Simulation summary

compound, space group, system, method, remark, E − E(C2/m) [meV atom⁻¹]
Zr₂PdSi₂, "P4/mbm, No. 127", -, SevenNet-0 (machine-learned potential), -, -5.20
CrAs2, Pnnm, -, OFR2, not the ground state; doubtful, -76.75
copper(II) sulfide, "P6₃/mmc, No. 194", -, WC, doubtful: it includes the strain energy of another functional's geometry, 47.82
carbon, "Fd3̄m, No. 227", -, PET-MAD-S 1.6 (machine-learned potential), -, -205.5
SbSe₂, "P3̄m1, No. 164", -, DFT-LDA, doubtful: it includes the strain energy of another functional's geometry, 46.45
α-sodium antimony disulfide, -, C2/c starting geometry, PBEsol+D3(BJ), doubtful: it includes the strain energy of another functional's geometry, 9.84
BaZnIn, P-6m2, -, MS-PBEl, doubtful: it includes the strain energy of another functional's geometry, 22.28
gadolinium oxide, "P4̄m2, No. 115", -, SevenNet-l3i5 (machine-learned potential), -, 184.3
CaCu₂Sn₂, "P4/nmm, No. 129", -, revTPSS, doubtful: it includes the strain energy of another functional's geometry, 35.85
SrP, "P6₃/mmc, No. 194", initialized in the wurtzite phase, PET-OMAD-S (machine-learned potential), -, 446.3
Nb₃Cr, "Immm, No. 71", -, RPA@r²SCAN, -, -3.82
Cu2Te, P21/c, -, PET-MAD-S 1.6 (machine-learned potential), doubtful: it includes the strain energy of another functional's geometry, 83.01
AsSb, Fm-3m, -, HSE12s, doubtful: it includes the strain energy of another functional's geometry, 75.13
titanium disulfide, "P6₃/mmc, No. 194", -, rSCAN, doubtful: it includes the strain energy of another functional's geometry, -9.70
YO2, I41/amd, -, DFT-LDA, doubtful: it includes the strain energy of another functional's geometry, 603.7
oxygen, "Cmme, No. 67", -, OFR2, doubtful: it includes the strain energy of another functional's geometry, -20.24
CoCl3, R-3, -, MS2, doubtful: it includes the strain energy of another functional's geometry, 0.52
silicon disulfide, "Pa3̄, No. 205", -, r²SCAN+rVV10, doubtful: it includes the strain energy of another functional's geometry, 293.2
RhCo, Pm-3m, -, MACE-MPA-0 (machine-learned potential), -, 113.3
rutile germanium dioxide, -, -, optPBE-vdW, -, -134.2
MgZnO2, R-3m, -, GGA-PBEsol, -, -0.14
niobium diarsenide, "C2/m, No. 12", initialized in the C2 phase, DFT-LDA, -, 0.00
indium antimonide-I, -, -, HSE06 hybrid DFT, doubtful: it includes the strain energy of another functional's geometry, -334.8
fluorite-type SiO2, Fm-3m, -, MACE-MPA-0 (machine-learned potential), -, 924.4
PbAs, "P3̄m1, No. 164", -, r2SCAN meta-GGA, doubtful: it includes the strain energy of another functional's geometry, 145.6
NiGe2, I4/mmm, -, RPA@r²SCAN, -, 280.1
low-temperature monoclinic barium bismuthate, "P2₁/c, No. 14", -, rSCAN, doubtful: it includes the strain energy of another functional's geometry, 0.10
SbS2, C2/m, started as C2, r²SCAN+D4, doubtful: it includes the strain energy of another functional's geometry, 0.79